wurtzite aluminum nitride in P6$_3$mc, yttrium–silicon complex (Y$_{\mathrm{Al}}$–Si$_{\mathrm{Al}}$), charge 0, spin 1/2, about C1 symmetry, nucleus: Al with 4 N at 1.88 to 1.90 Å, 5.28 Å from the atom with the most spin
functional: HSE06
quadrupole coupling eQVzz/h of ²⁷Al: 2.15 MHz
field-gradient asymmetry η: 0.40
net spin on the atom (in its Voronoi cell): 0.007 electrons
net s spin on the atom (in its PAW sphere): 0.003 electrons
net p spin on the atom (in its PAW sphere): 0.002 electrons